Relaxed structures from a DFT study of interstitial O near the interface of amorphous SiO2 on amorphous InGaZnO4 (model 2)

They can include metastable forms and reference structures, such as a clean host or a free molecule. Learned potentials proposed many of the starting structures, and made any amorphous part.

A periodic cell (Ga20In20O151Si35Zn20), relaxed in r2SCAN:
246
Lattice="11 0 0 0 11 0 0 0 26.7144" pbc="T T T"
O 7.032 1.494 0.107
In 8.479 5.877 0.143
In 0.022 9.092 0.098
Zn 9.053 1.15 0.233
O 3.539 9.065 0.166
O 7.273 4.011 0.463
Zn 10.736 3.524 0.614
O 6.78 7.021 0.744
O 6.783 9.569 1.002
Zn 5.943 0.3 1.063
Ga 2.572 10.542 1.123
O 9.766 10.564 1.064
Zn 2.678 7.591 1.26
O 9.742 7.797 1.267
Zn 2.346 2.554 1.741
O 3.985 6.268 1.68
O 4.248 0.082 1.81
O 9.54 2.429 1.795
O 1.457 9.196 1.83
O 1.022 4.084 2.027
O 9.095 5.334 2.119
O 1.634 0.855 2.185
In 8.502 9.237 2.29
Zn 10.722 6.576 2.373
Zn 10.563 0.751 2.483
In 7.879 3.456 2.546
In 5.748 6.693 2.571
O 3.565 3.348 2.926
O 1.507 6.848 2.945
In 2.857 5.255 3.173
O 6.595 1.982 3.303
O 7.491 7.646 3.473
Ga 4.565 10.276 3.47
O 6.749 5.074 3.62
O 8.925 10.823 3.571
Ga 1.633 8.604 3.654
O 3.535 8.771 3.715
In 0.043 3.626 3.795
O 6.355 10.196 3.801
Ga 8.497 5.979 3.858
Zn 4.815 2.398 4.003
Zn 1.91 0.84 4.284
O 0.15 1.655 4.264
Ga 7.354 0.683 4.433
O 9.129 4.081 4.411
O 4.445 6.275 4.403
O 10.08 6.742 4.426
O 3.856 0.64 4.497
O 0.909 10.024 4.628
O 1.539 4.649 5.07
Zn 6.882 8.691 5.128
Zn 10.07 0.102 5.169
Ga 5.723 5.15 5.314
Ga 3.718 7.719 5.453
O 1.792 7.786 5.549
O 4.557 3.651 5.572
O 8.619 1.366 5.653
O 5.021 9.015 5.981
Ga 2.759 3.623 6.121
In 0.25 6.333 6.124
O 6.649 6.741 6.115
O 8.306 9.582 6.11
O 6.167 0.982 6.226
O 2.346 1.807 6.275
In 9.026 3.261 6.42
O 7.027 4.235 6.4
In 4.301 0.076 6.509
Ga 1.078 9.486 6.47
O 10.97 10.975 6.94
O 3.974 6.659 7.019
O 9.54 5.32 7.125
Zn 7.849 0.397 7.288
Zn 6.141 2.698 7.26
Ga 7.724 5.803 7.319
O 2.679 9.896 7.261
Ga 0.877 1.491 7.41
O 10.877 3.027 7.425
O 10.86 8.318 7.442
Zn 5.559 7.739 7.489
Ga 9.042 8.844 7.584
O 2.801 4.109 7.885
O 8.029 2.28 8.131
O 1.059 6.09 8.178
Ga 2.963 5.946 8.351
O 8.188 7.41 8.364
O 4.416 0.619 8.58
Zn 10.996 4.503 8.686
O 8.354 10.132 8.786
Zn 3.33 2.497 8.851
O 5.393 3.065 8.995
O 1.657 1.427 9.081
O 7.175 5.248 9.06
O 5.399 8.723 9.054
Ga 0.648 7.809 9.222
In 3.53 9.713 9.164
O 2.56 7.744 9.536
Ga 8.587 2.694 9.812
O 4.148 5.744 9.804
Ga 8.7 6.168 9.813
Ga 5.64 4.645 9.911
O 0.478 9.566 10.026
Zn 9.815 10.571 10.02
O 9.947 1.503 10.164
O 9.473 4.378 10.155
O 10.321 7.051 10.235
In 7.027 8.939 10.28
In 5.269 1.344 10.415
Ga 0.681 1.986 10.508
O 3.671 2.63 10.834
O 1.023 3.808 10.821
O 3.468 10.587 11.049
O 7.342 2.146 11.1
Ga 3.678 7.077 11.114
O 7.868 7.114 11.178
O 6.077 10.614 11.286
O 8.715 9.726 11.516
Ga 2.724 3.908 11.643
O 5.897 4.732 11.743
In 1.547 10.106 11.728
Zn 10.563 4.666 11.913
O 5.282 7.852 11.853
O 0.891 1.093 12.089
O 2.962 5.679 12.22
In 9.643 7.936 12.246
O 2.684 8.256 12.266
In 7.607 0.38 12.43
Zn 6.914 3.383 12.668
In 4.377 9.63 12.732
In 6.67 6.409 12.764
O 10.759 6.289 12.858
Zn 1.446 7.04 13.163
O 0.288 9.053 13.289
O 2.579 3.41 13.415
O 6.165 1.826 13.466
O 10.32 3.454 13.607
O 8.056 4.724 13.554
O 8.149 7.564 13.831
O 2.429 10.48 13.787
O 8.948 0.655 13.863
In 0.936 2.093 13.876
In 3.448 5.08 14.241
O 5.589 10.459 14.157
O 5.258 6.227 14.396
Si 1.126 9.844 14.473
Si 9.157 4.077 14.586
Si 5.591 0.971 14.729
O 0.158 0.059 14.989
O 2.154 6.495 15.08
O 4.136 1.518 15.206
Si 9.519 10.929 15.151
O 8.293 2.985 15.425
Si 8.144 8.072 15.366
O 9.015 9.422 15.373
O 4.002 8.24 15.606
O 1.623 2.472 15.718
Si 5.278 7.246 15.692
O 1.413 8.905 15.749
O 9.831 4.978 15.783
O 6.57 8.174 15.774
O 6.576 1.11 16.022
Si 3.154 2.412 16.105
O 3.881 3.978 16.112
Si 2.502 7.761 16.052
O 9.169 0.734 16.497
Si 7.966 1.805 16.47
O 8.747 7.149 16.528
O 5.08 6.223 16.938
Si 9.37 5.791 17.114
Si 4.643 4.738 17.39
O 3.164 1.967 17.644
O 2.538 7.523 17.636
O 5.917 3.888 17.812
O 7.933 2.347 17.986
O 8.28 4.981 18.002
O 10.536 6.21 18.159
O 0.746 0.763 18.359
Si 7.373 3.752 18.513
O 3.61 4.801 18.605
Si 2.003 1.766 18.746
O 1.355 3.165 19.235
Si 2.594 7.894 19.211
O 9.844 9.786 19.251
Si 10.853 0.053 19.529
O 3.018 9.424 19.501
Si 10.843 6.549 19.725
O 1.159 7.479 19.806
O 2.884 1.076 19.918
O 3.691 7 19.981
O 7.262 3.673 20.122
Si 3.76 5.403 20.111
O 9.95 1.169 20.308
O 0.061 5.12 20.485
O 9.706 7.456 20.461
Si 2.559 10.614 20.514
Si 1.204 3.971 20.633
Si 9.286 9.014 20.618
O 0.96 10.496 20.587
O 5.193 5.077 20.717
O 2.588 4.742 20.986
O 7.696 9.067 20.994
Si 6.276 4.08 21.33
Si 9.382 0.64 21.742
O 7.756 0.597 21.789
O 0.973 2.855 21.779
O 9.82 10.037 21.82
O 3.178 10.581 21.975
O 5.578 2.853 22.117
Si 7.22 10.091 22.196
O 7.47 6.144 22.254
O 5.629 9.95 22.298
O 7.027 4.774 22.597
O 10.003 1.548 22.917
Si 4.347 10.559 23.065
Si 0.432 2.272 23.18
O 9.674 5.188 23.415
O 9.127 7.693 23.495
Si 8.44 6.229 23.597
O 4.788 0.974 23.71
Si 5.207 2.525 23.653
O 7.828 9.899 23.695
O 1.355 1.232 24.035
O 3.898 3.352 24.2
O 0.402 3.494 24.212
O 1.034 5.99 24.316
O 3.755 9.702 24.276
Si 10.808 4.944 24.513
Si 8.939 8.985 24.452
O 6.43 2.868 24.684
O 10.319 9.609 24.936
O 7.696 5.972 24.974
O 3.358 7.209 24.952
Si 4.032 8.613 25.415
Si 2.103 6.333 25.478
O 5.64 8.46 25.478
Si 1.207 1.255 25.664
Si 3.463 3.493 25.753
O 8.214 8.501 25.842
O 2.726 4.899 26.028
O 10.27 4.938 26.065
O 10.8 1.837 26.216
O 2.393 2.325 26.276
Si 6.405 2.948 26.317
O 1.565 10.812 26.284
O 1.315 7.172 26.615
Si 6.79 8.392 26.58
O 4.796 3.161 26.659

A periodic cell (Ga20In20O151Si35Zn20), relaxed in r2SCAN:
246
Lattice="11 0 0 0 11 0 0 0 26.7144" pbc="T T T"
O 4.849 3.149 0.004
In 8.476 5.809 0.106
In 0.073 9.056 0.092
O 3.596 9.088 0.191
Zn 9.106 1.153 0.275
O 7.083 1.452 0.254
O 7.322 3.972 0.545
Zn 10.786 3.52 0.645
O 6.767 6.928 0.727
O 6.878 9.504 0.96
O 9.826 10.547 1.045
Ga 2.609 10.545 1.143
Zn 6.001 0.206 1.151
Zn 2.728 7.601 1.275
O 9.795 7.799 1.285
Zn 2.414 2.555 1.746
O 4.008 6.258 1.693
O 4.281 0.072 1.849
O 9.605 2.426 1.831
O 1.493 9.195 1.834
O 1.078 4.082 2.041
O 9.129 5.332 2.108
O 1.678 0.866 2.194
In 8.568 9.217 2.293
Zn 10.752 6.548 2.367
Zn 10.619 0.729 2.488
In 7.931 3.434 2.599
In 5.773 6.663 2.582
O 1.528 6.843 2.946
O 3.608 3.348 2.953
In 2.873 5.249 3.182
O 6.628 1.985 3.351
O 7.511 7.639 3.458
Ga 4.577 10.258 3.511
O 6.783 5.067 3.637
O 8.954 10.822 3.558
Ga 1.643 8.592 3.659
O 3.546 8.753 3.723
In 0.081 3.604 3.8
Ga 8.527 5.982 3.848
O 6.381 10.191 3.773
Zn 4.845 2.387 4.034
Zn 1.938 0.836 4.307
O 0.178 1.638 4.277
Ga 7.379 0.665 4.449
O 9.169 4.08 4.414
O 4.46 6.26 4.412
O 10.097 6.751 4.429
O 3.879 0.631 4.526
O 0.927 10.017 4.628
O 1.558 4.646 5.073
Zn 6.903 8.677 5.117
Zn 10.086 0.088 5.171
Ga 5.743 5.144 5.318
Ga 3.73 7.71 5.457
O 4.581 3.642 5.604
O 1.801 7.778 5.556
O 8.643 1.359 5.661
O 5.042 9.013 5.963
Ga 2.774 3.622 6.127
In 0.253 6.331 6.132
O 6.654 6.742 6.11
O 8.326 9.581 6.088
O 6.186 0.971 6.236
O 2.356 1.809 6.28
In 9.04 3.261 6.426
O 7.048 4.233 6.395
In 4.327 0.06 6.534
Ga 1.094 9.479 6.473
O 10.985 10.968 6.94
O 3.981 6.669 7.029
O 9.55 5.319 7.122
Zn 7.861 0.41 7.301
Zn 6.138 2.707 7.255
Ga 7.735 5.805 7.309
O 2.696 9.886 7.265
Ga 0.882 1.49 7.405
O 10.886 3.029 7.433
O 10.865 8.32 7.443
Zn 5.573 7.745 7.49
Ga 9.048 8.85 7.574
O 2.794 4.115 7.888
O 8.022 2.292 8.13
O 1.059 6.098 8.188
Ga 2.958 5.953 8.349
O 8.19 7.416 8.343
O 4.411 0.626 8.594
Zn 0.018 4.497 8.709
Zn 3.323 2.497 8.845
O 8.354 10.134 8.776
O 5.381 3.075 8.988
O 7.154 5.267 9.047
O 5.398 8.753 9.037
O 1.656 1.417 9.078
Ga 0.636 7.819 9.228
In 3.52 9.725 9.183
O 2.547 7.765 9.55
Ga 8.568 2.712 9.812
O 4.128 5.76 9.805
Ga 8.68 6.184 9.803
Ga 5.62 4.661 9.896
O 0.46 9.573 10.032
Zn 9.802 10.584 10.023
O 9.928 1.516 10.145
O 9.448 4.396 10.146
O 10.302 7.062 10.233
In 7.01 8.969 10.279
In 5.259 1.366 10.426
Ga 0.663 1.986 10.487
O 3.65 2.641 10.828
O 0.996 3.819 10.773
O 7.322 2.164 11.097
Ga 3.642 7.089 11.12
O 3.45 10.592 11.069
O 7.837 7.138 11.157
O 6.061 10.633 11.292
O 8.695 9.752 11.518
Ga 2.69 3.918 11.62
O 5.858 4.745 11.727
In 1.524 10.109 11.738
O 5.246 7.873 11.846
Zn 10.539 4.691 11.884
O 0.86 1.097 12.07
O 2.916 5.686 12.205
In 9.608 7.951 12.237
O 2.655 8.264 12.288
In 7.588 0.4 12.438
Zn 6.874 3.4 12.659
In 6.629 6.427 12.742
In 4.35 9.639 12.756
O 10.722 6.303 12.851
Zn 1.402 7.06 13.179
O 0.24 9.059 13.294
O 2.508 3.418 13.388
O 6.109 1.844 13.451
O 8.025 4.774 13.485
O 10.279 3.492 13.57
O 8.965 0.792 13.817
In 0.864 2.106 13.846
O 8.085 7.619 13.801
O 2.373 10.489 13.796
In 3.391 5.077 14.222
O 5.595 10.467 14.163
O 5.206 6.223 14.37
Si 9.115 4.136 14.533
Si 1.069 9.853 14.481
Si 5.558 0.989 14.724
O 0.096 0.059 14.999
Si 9.455 0.032 15.127
O 2.114 6.498 15.085
O 4.077 1.47 15.186
Si 8.086 8.148 15.327
O 8.806 9.579 15.296
O 8.219 3.07 15.371
O 3.96 8.25 15.588
O 1.556 2.429 15.692
O 9.787 5.048 15.713
Si 5.214 7.223 15.678
O 1.365 8.907 15.749
O 6.534 8.103 15.813
O 6.534 1.187 16.017
O 3.819 3.924 16.048
Si 3.085 2.364 16.076
Si 2.461 7.77 16.054
O 8.877 7.316 16.442
O 9.129 0.855 16.471
Si 7.916 1.916 16.454
O 4.94 6.198 16.903
Si 9.315 5.885 17.024
Si 4.495 4.714 17.349
O 3.093 1.917 17.619
O 2.494 7.547 17.638
O 5.776 3.912 17.839
O 8.074 5.161 17.774
O 7.892 2.514 17.951
O 10.452 6.174 18.137
O 0.715 0.65 18.381
Si 7.284 3.92 18.441
O 3.345 4.775 18.458
Si 1.963 1.672 18.742
O 1.26 3.041 19.238
Si 2.566 7.798 19.236
O 9.83 9.726 19.294
O 2.994 9.309 19.598
Si 10.839 10.983 19.584
Si 10.767 6.461 19.708
O 1.137 7.318 19.812
O 2.874 0.982 19.896
O 3.684 6.862 19.94
O 7.3 3.996 20.045
Si 3.559 5.256 20.004
O 9.944 1.096 20.379
O 10.858 4.992 20.417
O 4.869 4.561 20.525
O 9.676 7.396 20.471
Si 1.033 3.884 20.6
O 0.952 10.44 20.646
Si 2.551 10.544 20.558
Si 9.27 8.951 20.653
O 2.348 4.761 20.92
O 7.684 9.015 21.024
Si 6.296 4.445 21.24
Si 9.392 0.567 21.821
O 0.886 2.797 21.785
O 6.489 5.979 21.833
O 7.768 0.527 21.886
O 9.815 9.954 21.871
O 3.192 10.549 22.016
O 7.849 5.448 22.131
O 5.641 9.883 22.346
Si 7.231 10.013 22.252
O 6.093 3.309 22.36
O 10.017 1.472 23.004
Si 4.414 10.658 23.044
Si 0.446 2.222 23.218
O 4.934 1.151 23.367
O 9.82 5.084 23.434
O 8.969 7.512 23.414
Si 8.484 5.977 23.57
Si 5.429 2.656 23.655
O 7.844 9.775 23.747
O 1.398 1.185 24.046
O 4.083 3.41 24.227
O 0.533 3.448 24.259
O 1.121 5.973 24.322
Si 8.933 8.779 24.428
O 3.913 9.975 24.412
Si 10.935 4.899 24.555
O 6.564 2.767 24.818
O 7.682 5.684 24.901
O 3.343 7.377 24.86
O 10.348 9.334 24.893
Si 4.077 8.722 25.413
Si 2.198 6.389 25.451
O 5.668 8.43 25.476
Si 1.273 1.275 25.677
Si 3.568 3.529 25.755
O 8.235 8.237 25.818
O 2.885 4.974 25.988
O 10.338 4.933 26.083
O 10.859 1.84 26.239
O 2.457 2.375 26.249
O 1.61 10.826 26.298
Si 6.457 2.888 26.429
O 1.393 7.175 26.612
Si 6.812 8.303 26.576

A periodic cell (Ga20In20O151Si35Zn20, charge +2), relaxed in r2SCAN:
246
Lattice="11 0 0 0 11 0 0 0 26.7144" pbc="T T T"
In 8.367 5.762 0.084
In 0.006 9.035 0.1
Zn 9.014 1.174 0.248
O 6.982 1.44 0.155
O 3.52 9.067 0.181
O 7.238 3.941 0.533
Zn 10.709 3.538 0.615
O 6.694 6.911 0.741
O 6.793 9.489 0.943
Zn 5.892 0.181 1.008
O 9.738 10.564 1.033
Ga 2.546 10.535 1.133
Zn 2.659 7.578 1.266
O 9.736 7.84 1.33
Zn 2.335 2.561 1.721
O 3.948 6.245 1.69
O 4.226 0.063 1.825
O 9.534 2.418 1.798
O 1.436 9.195 1.837
O 1.007 4.081 2.018
O 9.068 5.335 2.088
O 1.621 0.859 2.204
In 8.473 9.227 2.302
Zn 10.697 6.557 2.361
Zn 10.555 0.745 2.469
In 7.881 3.437 2.59
In 5.714 6.655 2.593
O 1.483 6.848 2.935
O 3.51 3.32 2.976
In 2.824 5.246 3.185
O 6.597 2.001 3.382
O 7.462 7.637 3.464
Ga 4.567 10.255 3.482
O 6.745 5.065 3.639
O 8.956 10.845 3.559
Ga 1.609 8.596 3.661
O 3.518 8.761 3.72
In 0.05 3.616 3.799
Ga 8.485 5.98 3.839
O 6.376 10.186 3.771
Zn 4.801 2.392 4.016
Zn 1.915 0.863 4.321
O 0.129 1.632 4.251
O 9.131 4.058 4.403
O 4.428 6.25 4.412
O 10.067 6.725 4.42
O 3.865 0.617 4.521
Ga 7.331 0.677 4.468
O 0.877 10.023 4.64
O 1.531 4.654 5.067
Zn 6.892 8.661 5.132
Zn 10.071 0.04 5.175
Ga 5.722 5.139 5.326
Ga 3.71 7.707 5.451
O 1.781 7.786 5.544
O 4.565 3.632 5.604
O 8.655 1.317 5.682
O 5.036 9.002 5.96
Ga 2.754 3.632 6.116
In 0.23 6.332 6.133
O 6.637 6.73 6.122
O 8.352 9.556 6.073
O 6.208 0.956 6.225
O 2.299 1.824 6.22
In 9.031 3.269 6.42
O 7.036 4.222 6.397
In 4.341 0.031 6.521
Ga 1.087 9.473 6.482
O 10.974 10.981 6.931
O 3.966 6.663 7.021
O 9.535 5.319 7.114
Zn 6.13 2.698 7.247
Zn 7.876 0.393 7.329
Ga 7.724 5.798 7.322
O 2.689 9.896 7.26
Ga 0.872 1.506 7.405
O 10.861 3.03 7.442
O 10.866 8.32 7.448
Zn 5.553 7.73 7.5
Ga 9.042 8.826 7.585
O 2.792 4.103 7.885
O 7.998 2.283 8.128
O 1.06 6.087 8.179
Ga 2.96 5.952 8.359
O 8.181 7.401 8.362
O 4.421 0.633 8.572
Zn 0.032 4.492 8.725
O 8.365 10.123 8.775
Zn 3.357 2.504 8.85
O 5.377 3.07 8.983
O 5.407 8.764 9.031
O 1.683 1.451 9.06
O 7.18 5.23 9.059
Ga 0.656 7.814 9.233
In 3.519 9.715 9.178
O 2.568 7.743 9.534
Ga 8.59 2.692 9.816
O 4.154 5.748 9.8
Ga 8.703 6.16 9.818
Ga 5.645 4.652 9.922
O 0.502 9.579 10.022
Zn 9.818 10.56 10.031
O 9.963 1.499 10.115
O 9.477 4.372 10.156
O 10.316 7.064 10.227
In 7.007 8.919 10.313
In 5.264 1.317 10.444
Ga 0.689 1.988 10.497
O 3.693 2.655 10.82
O 1.034 3.817 10.786
O 7.335 2.133 11.083
Ga 3.696 7.08 11.122
O 3.49 10.613 11.051
O 7.875 7.105 11.181
O 6.085 10.604 11.311
O 8.717 9.727 11.515
Ga 2.725 3.928 11.637
O 5.898 4.731 11.746
In 1.562 10.119 11.736
O 5.307 7.862 11.841
Zn 10.564 4.647 11.918
O 0.906 1.108 12.078
O 2.976 5.689 12.225
In 9.651 7.944 12.25
O 2.711 8.275 12.26
In 7.614 0.374 12.457
Zn 6.924 3.378 12.662
O 10.795 6.297 12.811
In 6.687 6.401 12.777
In 4.394 9.639 12.755
Zn 1.472 7.053 13.169
O 0.307 9.053 13.29
O 2.595 3.408 13.399
O 6.18 1.827 13.467
O 8.088 4.723 13.506
O 10.349 3.458 13.599
O 8.991 0.729 13.841
O 8.174 7.566 13.831
O 2.437 10.494 13.784
In 0.96 2.089 13.886
O 5.625 10.466 14.173
In 3.467 5.069 14.252
O 5.274 6.222 14.4
Si 1.137 9.853 14.476
Si 9.175 4.089 14.563
Si 5.62 0.983 14.747
O 0.171 0.073 14.986
O 2.17 6.504 15.058
Si 9.527 10.987 15.139
O 4.162 1.524 15.211
O 8.972 9.496 15.324
O 8.302 3.026 15.424
Si 8.171 8.107 15.357
O 4.025 8.237 15.612
O 1.657 2.473 15.727
O 9.847 5.024 15.728
Si 5.3 7.237 15.702
O 1.435 8.915 15.748
O 6.604 8.148 15.79
O 6.605 1.145 16.038
Si 2.519 7.763 16.041
Si 3.185 2.411 16.123
O 3.894 3.983 16.138
O 9.195 0.787 16.495
Si 7.987 1.858 16.49
O 8.873 7.244 16.513
O 5.098 6.221 16.949
Si 9.388 5.827 17.062
Si 4.653 4.745 17.42
O 2.531 7.498 17.622
O 3.21 1.952 17.662
O 5.91 3.885 17.87
O 8.23 5.061 17.892
O 7.971 2.419 18.004
O 10.556 6.136 18.147
O 0.79 0.777 18.376
Si 7.396 3.831 18.516
O 3.622 4.837 18.636
Si 2.062 1.772 18.77
Si 2.555 7.904 19.184
O 9.922 9.757 19.217
O 1.413 3.168 19.254
O 2.941 9.449 19.448
Si 10.888 0.073 19.519
Si 10.864 6.495 19.693
O 1.099 7.526 19.771
O 2.907 1.069 19.965
O 3.62 7.04 20.014
O 7.375 3.869 20.13
Si 3.794 5.449 20.135
O 9.896 1.119 20.286
O 6.788 8.261 20.346
O 9.68 7.388 20.428
O 0.133 5.117 20.506
Si 9.421 8.958 20.546
Si 2.552 10.6 20.524
O 0.941 10.545 20.65
Si 1.279 3.968 20.655
O 5.26 5.247 20.703
O 2.667 4.72 21.029
O 7.714 9.054 20.994
Si 6.49 4.462 21.356
Si 9.39 0.614 21.739
O 0.999 2.839 21.781
O 9.731 9.962 21.803
O 7.758 0.564 21.851
O 3.208 10.454 21.966
O 7.335 5.495 22.238
O 5.864 3.268 22.252
O 5.669 9.873 22.406
Si 7.225 10.129 22.384
O 10.042 1.494 22.904
Si 4.37 10.623 23.047
Si 0.456 2.267 23.18
O 8.684 7.505 23.339
O 4.871 1.118 23.367
O 9.627 5.121 23.396
Si 8.225 5.937 23.507
Si 5.294 2.655 23.613
O 7.908 9.867 23.807
O 1.367 1.23 24.049
O 3.938 3.371 24.195
O 0.398 3.493 24.207
O 0.963 6.011 24.302
Si 8.873 8.691 24.432
O 3.852 9.942 24.402
Si 10.766 4.934 24.499
O 6.451 2.822 24.751
O 3.229 7.364 24.843
O 7.532 5.674 24.913
O 10.336 9.133 24.859
Si 2.066 6.386 25.424
Si 3.994 8.684 25.403
O 5.588 8.389 25.466
Si 1.193 1.281 25.677
Si 3.46 3.533 25.732
O 8.159 8.211 25.823
O 2.76 4.97 25.945
O 10.213 4.93 26.047
O 10.771 1.846 26.208
O 2.365 2.38 26.27
O 1.523 10.828 26.299
Si 6.362 2.899 26.373
O 1.303 7.162 26.622
Si 6.729 8.272 26.574
O 4.758 3.167 26.678

A periodic cell (Ga20In20O151Si35Zn20, charge +2), relaxed in r2SCAN:
246
Lattice="11 0 0 0 11 0 0 0 26.7144" pbc="T T T"
O 4.861 3.045 0.003
In 8.393 5.766 0.1
In 0.021 8.961 0.069
O 3.461 9.056 0.081
O 7.068 1.384 0.162
Zn 9.079 1.16 0.255
O 7.321 3.901 0.506
Zn 10.69 3.582 0.666
O 6.738 6.897 0.772
Zn 5.917 0.202 1.044
O 6.712 9.45 1.042
O 9.778 10.52 1.009
Ga 2.543 10.53 1.071
Zn 2.66 7.559 1.211
O 9.742 7.781 1.304
O 3.972 6.284 1.718
O 4.222 0.026 1.794
O 9.557 2.399 1.836
Zn 2.321 2.557 1.754
O 1.445 9.17 1.778
O 1.009 4.093 2.055
O 9.078 5.305 2.111
O 1.627 0.835 2.185
In 8.495 9.2 2.28
Zn 10.702 6.52 2.378
Zn 10.574 0.715 2.467
In 7.893 3.421 2.598
In 5.733 6.674 2.622
O 1.488 6.848 2.92
O 3.525 3.333 2.968
In 2.835 5.257 3.188
O 6.591 1.979 3.358
O 7.489 7.631 3.484
Ga 4.558 10.252 3.466
O 8.952 10.819 3.543
O 6.749 5.056 3.649
Ga 1.617 8.588 3.631
O 3.513 8.762 3.73
In 0.052 3.599 3.828
O 6.359 10.179 3.799
Ga 8.491 5.96 3.859
Zn 4.803 2.393 4.014
Zn 1.919 0.837 4.316
O 0.142 1.61 4.255
O 9.13 4.042 4.423
O 4.432 6.25 4.429
O 10.079 6.703 4.429
O 3.864 0.618 4.506
Ga 7.329 0.664 4.46
O 0.874 10.002 4.615
O 1.537 4.647 5.079
Zn 6.889 8.662 5.142
Zn 10.064 0.028 5.165
Ga 5.723 5.134 5.336
Ga 3.705 7.707 5.463
O 1.778 7.776 5.544
O 4.568 3.625 5.607
O 8.646 1.307 5.672
O 5.032 8.997 5.977
Ga 2.759 3.623 6.124
In 0.237 6.322 6.143
O 6.639 6.726 6.131
O 8.348 9.556 6.086
O 6.198 0.958 6.229
O 2.313 1.811 6.234
In 9.022 3.252 6.433
O 7.033 4.216 6.41
In 4.33 0.035 6.516
Ga 1.086 9.456 6.467
O 10.98 10.969 6.914
O 3.961 6.662 7.034
O 9.536 5.306 7.127
Zn 7.865 0.379 7.323
Zn 6.121 2.691 7.256
Ga 7.724 5.791 7.332
O 2.683 9.892 7.255
Ga 0.875 1.491 7.405
O 10.861 3.015 7.438
Zn 5.551 7.725 7.51
O 10.864 8.313 7.452
Ga 9.042 8.821 7.596
O 2.791 4.098 7.891
O 7.992 2.268 8.135
O 1.055 6.08 8.191
Ga 2.953 5.946 8.368
O 8.181 7.393 8.369
O 4.413 0.628 8.576
Zn 0.013 4.486 8.717
O 8.358 10.118 8.782
Zn 3.347 2.499 8.859
O 5.367 3.067 8.991
O 5.401 8.758 9.043
O 1.673 1.446 9.069
O 7.171 5.228 9.07
Ga 0.65 7.814 9.24
In 3.513 9.712 9.177
O 2.559 7.745 9.543
Ga 8.579 2.685 9.824
O 4.142 5.746 9.813
Ga 8.695 6.157 9.829
Ga 5.634 4.651 9.929
O 0.489 9.578 10.029
Zn 9.806 10.561 10.041
O 9.956 1.498 10.128
O 9.469 4.367 10.159
O 10.308 7.065 10.236
In 6.996 8.92 10.328
In 5.251 1.31 10.451
Ga 0.682 1.988 10.508
O 3.684 2.653 10.83
O 1.03 3.816 10.797
O 7.321 2.128 11.089
Ga 3.687 7.081 11.134
O 3.482 10.609 11.054
O 7.865 7.105 11.191
O 6.073 10.602 11.328
O 8.704 9.73 11.526
Ga 2.719 3.928 11.65
In 1.553 10.122 11.739
O 5.882 4.734 11.754
Zn 10.559 4.638 11.923
O 5.297 7.864 11.855
O 0.902 1.112 12.09
O 2.966 5.69 12.239
In 9.641 7.946 12.257
O 2.699 8.277 12.27
In 7.599 0.376 12.472
Zn 6.904 3.376 12.662
O 10.788 6.295 12.807
In 6.677 6.401 12.788
In 4.381 9.643 12.77
Zn 1.464 7.051 13.176
O 0.291 9.059 13.29
O 2.592 3.408 13.414
O 6.167 1.832 13.483
O 8.08 4.714 13.495
O 10.342 3.443 13.598
O 8.168 7.567 13.839
O 2.421 10.5 13.792
O 8.969 0.738 13.859
In 0.965 2.085 13.907
O 5.604 10.477 14.191
In 3.456 5.07 14.271
O 5.262 6.226 14.413
Si 1.118 9.857 14.479
Si 9.166 4.083 14.554
Si 5.611 0.993 14.768
O 0.155 0.08 14.992
O 2.153 6.506 15.062
O 4.16 1.545 15.245
Si 9.512 10.998 15.155
O 8.956 9.506 15.338
O 8.298 3.038 15.443
Si 8.157 8.115 15.363
O 4.001 8.245 15.611
O 9.842 5.041 15.692
Si 5.282 7.254 15.707
O 1.409 8.915 15.748
O 1.657 2.47 15.755
O 6.587 8.162 15.784
Si 2.495 7.766 16.046
O 6.602 1.154 16.054
Si 3.183 2.424 16.164
O 3.873 4.006 16.174
O 9.189 0.8 16.514
Si 7.98 1.872 16.511
O 8.857 7.248 16.517
Si 9.408 5.831 17.038
O 5.077 6.253 16.963
Si 4.65 4.776 17.442
O 2.499 7.501 17.625
O 3.227 1.976 17.707
O 5.926 3.926 17.852
O 8.269 5.07 17.901
O 7.957 2.438 18.026
O 10.617 6.128 18.071
O 0.859 0.752 18.423
Si 7.399 3.865 18.522
O 3.661 4.864 18.689
Si 2.087 1.789 18.824
O 7.589 8.973 18.988
Si 2.497 7.925 19.185
O 10.069 9.699 19.174
O 1.423 3.185 19.286
O 2.801 9.492 19.419
Si 10.932 0.018 19.526
Si 10.813 6.512 19.639
O 1.069 7.504 19.792
O 2.911 1.091 20.036
O 3.615 7.112 20.007
Si 8.932 8.854 20.025
O 9.799 1.081 20.09
O 7.345 3.93 20.137
Si 3.795 5.523 20.173
O 9.55 7.37 20.226
O 7.208 8.389 20.223
O 0.067 5.134 20.47
Si 2.533 10.613 20.562
Si 1.254 4.037 20.656
O 5.25 5.341 20.794
O 0.909 10.628 20.789
O 2.628 4.815 21.034
Si 6.499 4.531 21.393
O 8.776 9.962 21.422
Si 9.199 0.737 21.52
O 0.964 2.947 21.814
O 3.394 10.358 21.88
O 7.663 0.942 22.005
O 5.875 3.331 22.28
O 7.417 5.518 22.261
O 5.939 9.874 22.408
Si 7.436 10.394 22.532
O 10.178 1.183 22.684
Si 4.542 10.562 22.974
Si 0.305 2.277 23.112
O 4.966 1.082 23.309
O 8.274 7.816 23.33
O 9.751 5.786 23.501
Si 8.176 6.18 23.527
Si 5.36 2.623 23.613
O 10.603 3.424 23.973
O 8.106 10.238 23.982
O 1.349 1.496 24.079
O 4.007 3.297 24.248
O 1.185 5.553 24.343
O 3.978 9.86 24.299
Si 10.685 4.948 24.485
Si 8.82 8.834 24.487
O 6.53 2.769 24.745
O 3.234 7.303 24.775
O 10.368 8.977 24.822
O 7.546 5.772 24.93
Si 4.001 8.625 25.34
Si 2.17 6.247 25.424
O 5.58 8.304 25.504
Si 1.218 1.367 25.697
Si 3.581 3.491 25.794
O 8.14 8.388 25.894
O 10.214 4.944 26.061
O 3.015 4.971 26.059
O 1.549 10.882 26.228
O 10.809 1.915 26.257
O 2.4 2.426 26.32
Si 6.458 2.836 26.367
O 1.332 7.055 26.554
Si 6.708 8.271 26.626
